Calculated properties

Formula, Symmetry, Method, Remark, Hole effective mass m_h* harmonically averaged over directions [m0]
Ga₂AlB₂N₅, "Imm2, orthorhombic", LDA, doubtful, 0.823